RPBE//rev-vdW-DF2 predicts that CH4 adsorbed on the Si-terminated NbSi2(10-12) surface precovered with 15.6 Si atoms/nm² (1.53 nm² cell) (remark: the same calculation in rev-vdW-DF2 missed its lab check on clean surfaces; an adsorbed state may be short-lived; the layer has a lower arrangement that the search missed; the layer is metastable) has an Ead (negative = bound) of 0.11 eV and a shift in adsorption energy vs. the clean surface (positive if weaker) of 0.06 eV.

LAK on r²SCAN geometries gives an O atom (bonded to 3 In; 3.59 Å from the defect) at two interstitial H from a split H2 (charge 0; as one H on metal and a hydroxyl; the metals nearest to either H are In at 1.7 Å, Zn at 2.5 Å, Ga at 2.6 Å, In at 2.6 Å and Ga at 3.0 Å) in In-Ga-Zn oxide (amorphous, 2:1:1 metal atomic ratio) (remark: such values missed their lab check; a learned potential made the glass; the structure isn't a minimum in HSE06) an oxygen-17 quadrupolar coupling C_Q of 4.14 MHz.

RPBE//rev-vdW-DF2 gives the reaction Si3H8* → SiH3SiHSiH3* + H* on Ru/Si-terminated CsCl-type RuSi(110) with 2.1 trimethylenemethane (tmm) per nm² preadsorbed (0.97 nm² cell, tmm: trimethylenemethane) (remark: an adsorbate has partly split; it may split as it lands; the barrier may be far too high, as the path may not begin at the reactant's lowest pose) an activation barrier relative to the adsorbed reactant of 0.95 eV.

ωB97M-V/SMD//B3LYP-D4 gives hydrolytic Si–N scission mediated by aqueous NH3 in a Si(NH2)(OH)2-NH2 cluster representing silicon nitride (3 further explicit waters, etchant at 1 mol/L, associative path) (remark: this method missed its lab check; the change with temperature is unreliable; ωB97M-V's Si-N barriers are far below those from measured etch rates) an effective activation Gibbs energy at 80 °C (maximum rise above the lowest preceding minimum, reactants included) of 61.5 kJ mol⁻¹ and a log10 of the Eyring rate constant per bond (s⁻¹) at 80 °C and 1 M etchant of 3.8.

PBE0-D3(BJ) on r²SCAN+rVV10 geometries gives the reaction Si-C + H2S → Si-SH + H-C of one molecule with one Si-C bond in amorphous silicon oxycarbide with 9% C and no H (modelled as Si42C10O64) (at one 1.88 Å bond picked as typical, with the attacked Si bonded to 2 O and 2 C, and the leaving C to 4 Si at angles of 87°, 109° and 139° to the bond) (remark: the glass is a bond-switching model) a calculated gamma-point energy gap of the simulation cell before exposure to the molecule of 6.84 eV, a calculated cell bandgap at the Γ point with the molecule adjacent, prior to reaction of 5.82 eV, a calculated band gap Eg at Γ for the transition structure of 5.20 eV and a calculated Γ–Γ gap of the periodic cell in the product configuration of 5.82 eV.

r²SCAN+rVV10 predicts that an unsupported 6-cation-layer slab model of the rutile (P42/mnm) TiO2 (110) surface (2×1 cell, bare, doped with 1 Zr for Ti per 38 Å² cell, dopants in the second cation layer) (remark: this method missed its lab check) has a segregation energy from the film's middle (negative if favorable) of -0.048 eV per Zr.

HSE06 hybrid DFT predicts that the F_O defect in monoclinic ZrO2 (P2_1/c) (on the O site with 3 Zr neighbours at a mean 2.09 Å, net spin 0 μB at charge +1 and 1 μB at charge 0) (remark: such values missed their lab check) has a Franck–Condon shift dFC in charge state +1, from the geometry of charge state 0 of 0.84 eV, a HR factor, q = +1, starting at the q = 0 geometry of 16, an effective phonon energy ħΩ in charge state +1, along the +1/0 configuration coordinate of 43 meV and an effective phonon energy ħΩ in charge state 0, along the +1/0 configuration coordinate of 37 meV.

HSE06 hybrid DFT gives Pd on Ga's site in zinc-blende GaP (F-43m) (charge 0, spin 3/2, about Td symmetry, nucleus: P with 4 Ga at 2.36 to 2.37 Å, 5.94 Å from the atom with the most spin, mean of 12 alike) (remark: the ground state is unsure; the isotropic part lacks core polarization) a ³¹P isotropic hyperfine interaction a_iso of 14.3 MHz and a ³¹P dipolar HFC A_dip (A∥ = A_iso + 2A_dip) of 3.94 MHz.

DD-r²SCAN predicts that the Ta_Ti defect in rutile (TiO2) (net spin 0 μB at charge +1 and 1 μB at charge 0) (remark: depends on the cell's size; the host also self-traps holes; such values missed their lab check) has an emission linewidth at 0 K for hole capture by the 0 charge state of 0.53 eV.

RPBE//rev-vdW-DF2 gives the reaction HCHO* → CH2* + O* on Ru(0001) precovered with 2.5 acac per nm² (1.59 nm² cell, acac: acetylacetonate) (remark: the barrier may be too high, as the path starts above the reactants' lowest state; any barrier to entering the layer is left out) an apparent activation energy relative to the gas-phase reactant of 0.75 eV.

PBEsol ΔSCF on HSE06 geometries gives a Zn atom (bonded to 3 O at 1.92 to 2.22 Å and 1 Ga at 2.45 Å; 1.6 Å from the defect's centre; 0.7 Å into the amorphous InGaZnO4 from the interface) at an O vacancy (charge 0; 0.2 Å into the amorphous InGaZnO4 from the interface) in a stack of a-Al2O3 on a-InGaZnO4 (remark: atoms' shifts narrowly missed their lab check; one small model of the interface) a core-level shift (CLS) of Zn 2p from its mean binding energy inside the pristine (defect-free) amorphous InGaZnO4 of -0.23 eV, an initial-state (IS) core-level shift ΔEIS of Zn 2p, with the mean binding energy inside the defect-free amorphous InGaZnO4 taken as zero of 0.19 eV and a final-state contribution to the Zn 2p core-level shift relative to the mean line inside defect-free amorphous InGaZnO4 of -0.42 eV.

r2SCAN meta-GGA predicts that the F_i–Mg_Si pair in 4H-SiC (on the hexagonal site of Si, net spin 1 μB at charge -2 and 0 μB at charge -3) (remark: one charge is never the lowest (negative U); the pair isn't bound at some charges; this method missed its lab check) has an E(2-/3-) - E_VBM of 1.78 eV and an E_CBM - E(2-/3-) of 0.83 eV.

HSE06 hybrid DFT predicts that the V_O–Y_Zr pair in ordered Hf0.5Zr0.5O2 (Pc) (on the O site with 1 Hf + 2 Zr neighbours at a mean 2.11 Å, net spin 0 μB at charge -1 and 1 μB at charge -2, in a metastable form at charge -1) (remark: one charge is never the lowest (negative U); the pair isn't bound at some charges; the host also self-traps holes; such energies were too low in their lab check) has a vertical emission energy for radiative hole capture at charge state -2 of 4.43 eV.

harmonic transition-state theory on RPBE//rev-vdW-DF2 predicts that the reaction Zr(N(CH3)2)2(Cp)* → Zr(N(CH3)2)2* + (Cp)* on Al-terminated D023-ZrAl3(110) (remark: the saddle has no imaginary mode on a rigid slab) has a log₁₀ of the forward rate constant kf (s⁻¹) at 200 °C of -9.5, a log₁₀ of the forward rate constant kf (s⁻¹) at 300 °C of -5.4, a log₁₀ of the forward rate constant kf (s⁻¹) at 400 °C of -2.5 and a log10(k_rev/s⁻¹) at 300 °C, per site at unit coverages of -3.7.

TASK predicts that an O vacancy near the interface of SiO2 on the polar faces of Al0.25Ga0.75N (1.0 Å into the amorphous SiO2 from interface 1, the metal face, (0001), of Al0.25Ga0.75N against SiO2) (remark: one site in one model; shallow levels aren't counted; includes a wider rearrangement of the stack) has a lowest-energy charge state with the Fermi level at the Al0.25Ga0.75N valence band edge of 2 e.

HSE06 hybrid DFT gives the O_N–Al_Si pair in beta-Si3N4 (on the N site with 3 Si neighbours at a mean 1.73 Å, net spin 0 μB at charge 0 and 1 μB at charge -1) (remark: one charge is never the lowest (negative U)) a mass-weighted displacement ΔQ between charge states 0 and -1 of 5.93 amu^½ Å and a ΔR_max between charge states 0 and -1 of 1.07 angstrom.

LAK on r²SCAN geometries gives an In atom (with a share of the trapped electrons; neighbours O at 2.08, 2.14 and 2.24 Å; nearest metal Zn at 2.46 Å; 3.08 Å from the defect) at an O vacancy holding one H (charge -1; as H on metal; the missing O was bonded to 3 Zn; nearest metals Zn at 1.7 Å, Zn at 1.7 Å, Zn at 2.8 Å, Zn at 3.1 Å and In at 3.1 Å) in amorphous indium-zinc oxide (1:2 In:Zn) (remark: such values missed their lab check, which had only other elements; a learned potential made the glass; it may ionize in a larger cell; metals trap two of the electrons, and in HSE06 such forms are almost never as stable as charge +1; includes a lasting rearrangement of the glass) a ¹¹⁵In nuclear quadrupole coupling constant (C_Q) of -361 MHz and a quadrupole asymmetry parameter η of 0.49.

LAK ΔSCF on r²SCAN geometries predicts that the nearest metal to an H on metal at interstitial H (charge -1) in amorphous indium-zinc oxide (5:1 In:Zn) (remark: not checked against measurements; a learned potential made the glass; without the cell's charged background, about 0.2 eV higher per unit of positive charge; some sites include a lasting rearrangement of the glass; most sites probably have a lower form) has a Zn 2p XPS binding-energy shift from the element's average in the defect-free film (mean over 5 Zn-occupied sites) of -0.11 eV, a min. ΔBE(Zn 2p) (5 Zn sites, vs. mean Zn BE of the defect-free film) of -0.32 eV and a Zn 2p core-level binding energy shift relative to the Zn average in the defect-free film (maximum over 5 sites where the atom is Zn) of 0.10 eV.

rev-vdW-DF2 gives SiF3N(CH3)2 on Si-terminated Mo5Si3(110) a ΔZPE of adsorption of 0.01 eV, a total net Bader charge summed over the adsorbate atoms of -0.07 e, a ΔΦ_ads at an area of 1.01 nm² per adsorbate of -0.04 eV and a highest harmonic vibrational frequency of the adsorbate of 3019 1/cm.

harmonic transition-state theory on RPBE//rev-vdW-DF2 predicts that the reaction Mo(CH2CHCH2)Cp(CO)2* → Mo(CH2CHCH)Cp(CO)2* + H* on Mo(110) precovered with 11.4 O per nm² (1.75 nm² cell) (remark: the layer has a lower arrangement that the search missed; the layer rearranges into a higher form than its reference, and a lower one may exist; may be too fast, as any rise to the separated fragments isn't counted) has a common logarithm of the reaction probability per surface collision from the gas phase at 300 °C, layer blocking not included of -26.5.

dielectric-dependent r²SCAN hybrid on r²SCAN geometries gives interstitial H at the Sb core of the 30° Shockley partial in GaSb (F-43m) (Burgers vector 1/6⟨112⟩, line along ⟨110⟩, glide plane (111), core structure: glide set, with its core atoms paired along the line, one defect per 17.3 Å of line) (remark: the same calculation in r2SCAN missed its lab check in Si; includes the potential of a charged line, which depends on the cell; an electronic state is unsure) a segregation energy from the bulk (charge state +1) to the dislocation core (charge state -1), Fermi level at mid-gap, sign chosen so that positive means attraction of 0.99 eV.

r²SCAN+rVV10 predicts that polar orthorhombic Hf0.5Zr0.5O2 (space group 29) with cation-site Gd at 12.5% and compensating O vacancies on 3.12% of the O sublattice ((001) film at +2% biaxial strain, one quasi-random Hf14Zr14Gd4O62 cell, lowest unconstrained path found for polarization reversal in 32 formula units) (remark: 4f levels left out) has a transition-state cell volume normalised by the number of cation sites of 35.35 Å^3 and a calculated band gap Eg (at the transition state) of 4.3 eV.

transition-state theory on r²SCAN+rVV10 gives an isolated sulfur adatom supported on monolayer hexagonal BN (remark: this method missed its lab check on barriers; assumes that the spin changes freely along the path) an adatom hop rate per path along the easy diffusion direction at 25 °C of 38000 s⁻¹, an adatom hop rate per path along the easy diffusion direction at 100 °C of 2.5e+06 s⁻¹, an adatom hop rate per path along the easy diffusion direction at 250 °C of 2.9e+08 s⁻¹ and an adatom hop rate per path along the easy diffusion direction at 400 °C of 4.2e+09 s⁻¹.

HSE06 hybrid DFT predicts that the Al_Si–Al_Si pair in low quartz (SiO2) (in its lowest form at each charge) (remark: the supercell may bias an open shell's anisotropy; not checked against measurements) has a dE_f/dε_∥ ((001) biaxial strain, tension positive, charge state +1, EF = E_VBM) of -133 meV/%, a strain derivative of the defect formation energy for uniaxial stress along [100] (tensile strain positive), charge state +1, EF at the VBM, minimum over defect orientations of -85 meV/% and a strain coefficient of the formation energy (tension positive) for uniaxial loading along [100] with free lateral relaxation, most positive over orientations, charge +1, Fermi level at EV of -25 meV/%.